rVV10 run on C5H5Br2N (space group Pca21), at 6 GPa finished: theoretical E_g^dir = 1.790 eV